Calculated properties

crystal  space group  system  functional  remark  result
CsCl-type ZnZr  -  zinc-site copper, substituted fraction x = 1/16  SG4  -  calculated HOMO-LUMO energy gap ΔEHL 0.000 eV
tetragonal Al5In  P4/mmm  neutral aluminum vacancy (site 3 of 3), supercell of 54 atoms, under indium-rich conditions  SevenNet-l3i5 (machine-learned potential)  -  E_f 0.3 eV
Ni6CuAl5  C2/m  -  HSEsol+SOC  -  density of electronic states g(E) within roughly 0.4 eV on either side of the Fermi level 0.372 states/eV per atom
CdGeP2 chalcopyrite  -  germanium-site nickel, substituted fraction x = 1/8  DFT (LDA)  doubtful  total magnetic moment per cell 0.171 Bohr magnetons; largest on-site spin moment 0.069 Bohr magnetons